| Crystal | System | Method | Remark | Result |
|---|---|---|---|---|
| step Al(CH<sub>3</sub>)(ad) + H(ad) → CH<sub>4</sub>(ad) + Al(ad) on the Ru (0001) facet | - | RPBE//rev-vdW-DF2 | - | E<sub>TS</sub> − E<sub>IS</sub>, with the reactants adsorbed separately as the initial state 1.84 eV |
| Co substituting for Si at the Σ9 (221)[1-10] symmetric tilt grain boundary in fluorite CoSi2 | one antisite atom per 1.27 nm² | DFT (PBEsol) | not checked against measurements; a lower, rearranged form isn't counted; the antisite atom relaxes over 1 Å off that site | E<sub>seg</sub>,min (from a substitutional site in bulk CoSi<sub>2</sub>, negative if bound) -1.15 eV |
| amorphous InGaZnO_x (In/Ga/Zn molar ratio 3/1/2) | O atom (bonded to 3 In at 2.11 to 2.15 Å), defect-free, quenched sample 5 | r2SCAN meta-GGA | such values missed their lab check; a learned potential made the glass | ¹⁷O quadrupole coupling C_Q (eQV_zz/h) 4.76 MHz; asymmetry η<sub>Q</sub> of the quadrupole coupling tensor 0.20 |
| SiO<sub>2</sub> etching by aqueous HF<sub>2</sub>⁻ plus NH<sub>4</sub>⁺ (cluster Si(OH)<sub>2</sub>F-OSi(OH)<sub>3</sub>, Si-O bond broken) | 3 further explicit waters, etchant at 1 mol/L, its parts already together, an alternative to the lowest path found, associative path | r²SCAN-D4/SMD//B3LYP-D4 | this method missed its lab check | activation free energy at 25 °C (largest rise from the reactants or any earlier minimum) 41.1 kJ/mol |